DFT results

- Si–O bond cleavage in SiF3-OSi(OH)F2 (a cluster model of SiO2) by H3PO4 in aqueous solution, extra explicit waters: 3, etchant: 1 M, mechanism: associative: LC-ωPBE-D3(BJ)/SMD//B3LYP-D4 (remark: this method missed its lab check; the vibrations don't confirm a saddle) Gibbs energy of the first transition state relative to the separated reactants (Si-O forms and H transfer, 25 °C) 29.9 kJ/mol
- H2S on α-quartz SiO2(0001) with a surface F density of 9.7 nm⁻², adsorbed as the whole molecule, 0.70 per square nanometre: HSE06-D3//r2SCAN+rVV10 (remark: not checked against measurements) adsorption energy (negative if bound) -0.22 eV